Calculated properties

the aqueous equilibrium [TaO(OH)3(H2O)2] + C10H16N2O8 ⇌ [Ta(C10H12N2O8)(OH)(H2O)] + 4 H2O, ligand, in any protonation state: ethylenediaminetetraacetate
functional: PBE0-D3(BJ)/SMD//B3LYP-D4 with no outer waters
remark: not checked against measurements, and ωB97M-V/SMD's mean absolute error on binding constants is 8.1 log units
log10 of the equilibrium constant at 25 °C: 19.8

Si(110) surface with its remaining dangling bonds terminated by H, reaction GeCl2(g) → GeCl2* (addition to dangling bonds; the Ge atom bridges the two sites) at two bonded surface atoms (bare Si and bare Si), cell cross-section 1.25 nm² parallel to the surface
functional: RPBE//r²SCAN+rVV10
remark: not checked against measurements; one of the step's bonds has already formed
adsorption energy before reaction (negative if bound): -0.36 eV

alpha-quartz SiO2, Au_i, N↑ − N↓ equivalent to 1 μB at q = +2 and 0 μB at q = +1
functional: DD-r²SCAN
remark: such values missed their lab check
emission width at 0 K (electron capture at charge +2): 0.62 eV
emission width at 0 K (hole capture at charge +1): 0.57 eV

gas-phase reaction Pb(OiPr)4 → PbH(OiPr)3 + Me2CO
functional: PBE0-D3(BJ)
magnitude of the transition state's imaginary frequency: 874 cm-1
C-H distance in the transition state (breaking bond): 1.578 Å
Pb-O distance in the transition state (breaking bond): 2.317 Å
Pb-H distance in the transition state (forming bond): 1.929 Å

N dangling bond with three Ga back bonds close to the interface of Al2SiO5 on (0001) GaN, 1.1 Å into the GaN from interface 2, the N face, (000-1), of GaN against Al2SiO5, total charge +1, reaction: among the atoms of N-H + H on an anion, a step that breaks N-H, Al-O, O-H, O-Al, Al-O and Al-O and forms N-H, Al-O, O-Al, Al-O, O-Al and O-H
functional: r2SCAN
remark: one path at one site in one model; a more direct path may be much lower; an end point may not be fully relaxed; more than one step, with one saddle converged; not checked against measurements
reverse barrier: 2.38 eV

Si nitride Si-N bond cleavage by H3PO4 + H3O⁺ (SiF3-NHSiH3 cluster, water as solvent), with 3 extra water molecules treated explicitly, 1 mol L⁻¹ preassembled etchant, via an associative pathway
functional: r²SCAN-D4/SMD//B3LYP-D4
remark: this method missed its lab check; the change with temperature is unreliable; ωB97M-V's Si-N barriers are far below those from measured etch rates
log10 of the Eyring rate per bond in s⁻¹ (80 °C, 1 mol/L of preassociated etchant): 5.1
log10 of the Eyring rate per bond in s⁻¹ (160 °C, 1 mol/L of preassociated etchant): 6.7

substrate-free ZrO2 film 8 cation layers thick, cut parallel to the (110) plane of the monoclinic P21/c crystal, substitutional NH on O sites, 3 per side per 39 Å² cell
functional: r²SCAN on r²SCAN+rVV10 geometries
remark: not checked against measurements
surface energy (mean of both faces, relative to the crystal and free NH3 and H2O at 0 K): 2.93 J/m²
energy relative to the bulk monoclinic (P21/c) phase and free NH3 and H2O at 0 K: 881.8 meV per cation
energy change from the bare film (per O replaced by NH, taking up NH3 and giving off H2O, negative if favorable): 1.155 eV

IrAl (Pm-3m), interstitial N
functional: LAK + defect scattering theory
remark: not checked against measurements; may not be converged with the cell's size; spin-orbit coupling would change it
residual resistivity in the dilute limit: 47.9 μΩ cm per at.%

Mo (Im-3m), Cu migration by the vacancy mechanism, on Mo's site, paired with a vacancy of Mo
functional: r2SCAN
remark: not checked against measurements
migration barrier (in all three dimensions): 1.35 eV
top of the highest hop in which the guest moves (above the lowest guest-vacancy pair): 0.59 eV
solute-vacancy binding energy (positive if they attract): 0.24 eV

gaseous NbMe, name: methylniobium
functional: r²SCAN-D4//ωB97X-D3(BJ)
remark: not checked against measurements; an electronic state is unsure
vertical ionization energy: 6.92 eV

Ir(C2H4)2Cp adsorbed on Ir(211) precovered with 5.5 H per nm², 1.82 nm² of surface per periodic cell
functional: RPBE//rev-vdW-DF2
remark: the same calculation in rev-vdW-DF2 missed its lab check on clean surfaces
formation energy (against Ir(C2H4)2Cp(g)): 0.48 eV
change in adsorption energy from the clean surface (positive if weaker): 1.38 eV

parallel bilayer of BN midway between Ab Bc and Ab Ca stacking, anion sites in capitals, lowest plane first, at a biaxial strain of +2%
functional: optB86b-vdW
remark: not checked against measurements; sensitive to the choice of valence shells
energy relative to Ab Bc stacking: 4.84 meV per unit cell
interlayer spacing between the facing atomic planes: 3.308 Å

tetragonal P42/nmc HfO2 with Y and Nb substituting 3.12% and 3.12% of the cations, respectively, fully relaxed Hf30YNbO64 supercell, one special quasi-random structure
functional: PBEsol
remark: not checked against measurements
mean optical permittivity: 5.21

amorphous In-Zn-O with In:Zn = 2:1, O atom (bonded to 2 In and 2 Zn; 3.17 Å from the defect) at an O vacancy (charge +2; the missing O was bonded to 1 In and 3 Zn; nearest metals Zn at 2.0 Å, Zn at 2.0 Å, Zn at 2.3 Å, In at 2.7 Å and In at 3.3 Å)
functional: LAK on r²SCAN geometries
remark: such values missed their lab check; a learned potential made the glass
quadrupole coupling C_Q of ¹⁷O: 2.91 MHz

InGaZnO4 quenched into the amorphous state at 3 K ps⁻¹, Ga atom (bonded to 4 O; 3.93 Å from the defect) at an O vacancy holding one H (charge -1; as H on metal; the missing O was bonded to 1 In and 2 Ga; nearest metals Ga at 1.6 Å, In at 1.6 Å, Ga at 2.2 Å, In at 3.1 Å and Ga at 3.6 Å)
functional: r2SCAN
remark: not checked against measurements; a learned potential made the glass; metals trap two of the electrons, and in HSE06 such forms are almost never as stable as charge +1; without the cell's charged background, about 0.2 eV higher per unit of positive charge; with the core hole its sign may differ
initial-state Ga 1s binding-energy shift (relative to its element's mean in the defect-free film): 0.12 eV
initial-state Ga 1s binding-energy shift (relative to the same atom without the defect): -0.17 eV

the reaction CH3I* → CH3* + I* on N/Ti-terminated TiN(100)
functional: rev-vdW-DF2
remark: not checked against measurements
reaction energy (each species adsorbed separately): -1.34 eV

aqueous conversion of [Bi(H2PO4)(H2O)7]²⁺ (square antiprismatic, singlet, ligand bound by 1 phosphoryl O, protonated at phosphoryl O ×2) to [Bi(H2PO4)(H2O)5]²⁺ (pentagonal pyramidal, singlet, ligand bound by 1 phosphoryl O, protonated at phosphoryl O ×2), balanced by liquid water; ligand, in any protonation state: phosphate
functional: ωB97M-V/SMD//B3LYP-D4 with no outer waters
remark: not checked against measurements
standard Gibbs energy change at 25 °C: 3.1 kJ/mol

NbSi2(10-12) slab with one Br atom substituted at the Nb site 0.7 Å below its Si-terminated surface, structural relaxation displaces bromine from the site
functional: BEEF-vdW on rescaled rev-vdW-DF2 geometries
remark: the same calculation in rev-vdW-DF2 missed its lab check on pure metals; a host atom moved far off its site
substitution energy (Br taken from gaseous HBr minus ½ H2, Nb returned to solid Nb): 0.85 eV

gaseous C6H6 (SMILES CC1=CC=C[C]1)
functional: ωB97M-V//ωB97X-D3(BJ)
remark: not checked against measurements; a ground state's spin is unsure
adiabatic ionization energy: 8.13 eV

the gas-phase dissociative electron attachment e⁻ + RhH(CO)2 → Rh(CO)2⁻ + H
functional: r²SCAN-D4//ωB97X-D3(BJ)
remark: not checked against measurements
thermochemical threshold energy at 0 K: 0.64 eV

wurtzite AlN with Lu on 33.3% of the cation sites, (0001) film at -3% biaxial strain, one quasi-random Al32Lu16N48 cell
functional: r²SCAN+rVV10
remark: not checked against measurements
longitudinal sound speed along c at open circuit: 6.99 km/s

MgCl2(10-14), reaction Mg(Me2amd)2* → Mg vacancy + Mg(Me2amd)2(g) (Me2amd = N,N'-dimethylacetamidinate) at a top Mg atom (originally bonded to 5 Cl), 1.56 nm² cell
functional: HSE06-D3(BJ)//r²SCAN+rVV10
remark: not checked against measurements
desorption energy of the etch product: 3.14 eV

rutile GeO2, Si_Ge, charge state 0, defect concentration 1×10²⁰ cm⁻³, T = 300 K, within the RTA
functional: r²SCAN + T-matrix and Boltzmann transport
remark: this method missed its lab check
phonon frequency (below which 50% of the heat is carried): 3.9 THz
phonon mean free path (below which 50% of the heat is carried): 75 nm

single molybdenum adatom on Cu(111) whose surface layer is a quarter Mg
functional: transition-state theory on PBEsol with r²SCAN+rVV10's prefactor
remark: not checked against measurements; the added element's arrangement is assumed
rate per path of hopping in the easiest direction (25 °C): 1.1 s⁻¹
rate per path of hopping in the easiest direction (100 °C): 330 s⁻¹
rate per path of hopping in the easiest direction (250 °C): 230000 s⁻¹
rate per path of hopping in the easiest direction (400 °C): 8.9e+06 s⁻¹